{"compound": "hexagonal ZrMoC2", "space_group": "P6_3/mmc", "method": "WC", "DOS within ~0.2 eV of EF [states/eV per atom]": 0.038}